Simulation summary

PBEsol with a finer k-mesh on r2SCAN+rVV10 geometries run on short-circuited Ru(0001)/Hf0.5Zr0.5O2(111)/Ru(0001) capacitor with a polar Pca2_1 film, 6 cation planes thick, ordered alloy, hcp Ru strained to fit the film, abrupt single-domain model, polarization counted from cubic fluorite, polarized from bottom to top, with one added O atom in the top electrode, one per 45 Å², neutral cell (remark: not checked against measurements) finished: formation energy of the added O (relative to O2 at 0 K, uncorrected) = 0.08 eV
GGA-PBEsol run on Ru (P63/mmc), ledge along [0001] on the (10-10)-oriented surface, single-height step modelled by the stepped (6-1-50) surface without reconstruction, terraces 14.8 Å across ending in two closely spaced planes, edge termination most favoured by PBEsol, whose most undercoordinated atom is 7-coordinate Ru (remark: the same calculation in r2SCAN+rVV10 missed its lab check) finished: ledge formation energy per edge repeat unit = 1083 meV, E_step per unit length = 255.8 meV/Å
transition-state theory on rev-vdW-DF2//r2SCAN+rVV10 run on bare TiN(100), bis(ethylbenzene)molybdenum adsorbed on a full inhibitor layer of aniline (bound by aniline → C6H6N* + ½ H2; 4.5 per nm²), less one molecule per cell,, 1.78 nm² cell, gas at 10 Pa (remark: not checked against measurements; a structure isn't fully relaxed; with estimated vibrations) finished: log10 of the fractional coverage of physisorbed or chemisorbed intact molecules in equilibrium with the gas at 250 °C, not counting reactions = -8.2
RPBE//rev-vdW-DF2 run on surface decomposition of Mo(NO)* to Mo* + NO* over Mo(321) (remark: this method puts whole depositions too far uphill; a ligand is bound by another atom than usual) finished: energy of reaction with all species adsorbed separately = 0.08 eV